First-principles data

hydroxylated monoclinic HfO2(001), with 7.6 bridging OH per nm², F atom (bonded to H, and to Hf of the surface; donating an H bond to O) of intact adsorbed HF, coverage 0.95 per nm² by r2SCAN on r2SCAN+rVV10 geometries (remark: at best metastable, as a reacted form is lower) → ground-state q_Bader(F) -0.80 e, Bader charge of F with the core hole (hole charge included) -0.02 e, extra electrons in the adsorbate's Bader volumes with the core hole relative to the ground state (overestimate of charge transfer) 0.20
clean In0.5Ga0.5As(110) surface, F atom (bonded to 2 In of the surface) of reacted ClF3 (split into Cl (on As and In), F (on Ga), F (on In) and F (on Ga and In)), coverage 0.69 per nm² by r2SCAN on r2SCAN+rVV10 geometries (remark: the alloy is an ordered stand-in; other products may be lower) → ground-state q_Bader(F) -0.78 e, Bader charge of F with the core hole (hole charge included) -0.05 e, extra electrons in the adsorbate's Bader volumes with the core hole relative to the ground state (overestimate of charge transfer) 0.27
F/Si(100)-(2×1) (1 ML, one F per dimer atom), surface F atom (bonded to Si of the adsorbate; 0.2 Å below the adsorbate-free surface's top heavy atom) beside reacted SiH3(NMe2) (split into C2H8FNSi (with F from the slab, with no bond to the surface) and H (on Si)), coverage 0.85 per nm² by r2SCAN on r2SCAN+rVV10 geometries (remark: other products may be lower) → ground-state q_Bader(F) -0.88 e, Bader charge of F with the core hole (hole charge included) -0.07 e
β-Si3N4(0001) with 6.0 OH and 6.0 NH per nm², F atom (bonded to Mo; accepting 2 H bonds from N) of intact adsorbed MoF6, coverage 0.67 per nm² by r2SCAN on r2SCAN+rVV10 geometries (remark: the surface is metastable, as it has a lower form; a bond of the surface opens; less sure, as electrons probably drifted into a level that the hole pulls down) → Bader charge of F with the core hole (hole charge included) 0.00 e, extra electrons in the adsorbate's Bader volumes with the core hole relative to the ground state (overestimate of charge transfer) 0.21
clean Ge(100)-p(2×2) with buckled dimers, F atom (in F4W; bonded to W; F-W 1.93 Å; one of 2 alike) of the adsorbed product of the step WF5* → WF4* + F* (earlier: WF6 dissociates at its bond to F), coverage 0.78 per nm² by r2SCAN on r2SCAN+rVV10 geometries (remark: the product may have lower forms) → ground-state q_Bader(F) -0.67 e
m-ZrO2, interstitial F neighboring an Y dopant on a Zr site (F(i)–Y(Zr)), charge -2, atom: F with 2 Zr at 2.22 to 2.28 Å, 7 O at 2.35 to 2.78 Å and 1 Y at 2.43 Å, part of the defect by r2SCAN meta-GGA → F Bader charge q (ground state) -0.81 e